Calculated properties

BiGa2AlSe6 (C2/c) by r²SCAN+rVV10 → bulk elastic modulus 19 GPa
Dy2HfS5 (Pnma) by DFT-r2SCAN → bulk elastic modulus 94 GPa
Mg5AuGa2 (Pbam) by DFT-r2SCAN → bulk elastic modulus 54 GPa
Zr3Co2Si4 (C2/m) by DFT-r2SCAN → bulk elastic modulus 163 GPa